Calculated properties

Within r²SCAN, the fcc Ir(111) / ~10 Å melt-quenched TiN / fcc Ir(111) junction (the lowest in energy of 3 small samples, listed from the bottom up, close-packed rows parallel, the two leads aligned) (remark: a learned potential made the glass; the film is partly ordered) is found to have a Bader charge per area on the lower Ir (positive = electron loss) of -4.2 e/nm², a σ_Bader(TiN) of 9.5 e/nm² and a Bader charge per area on the upper Ir (positive = electron loss) of -5.3 e/nm².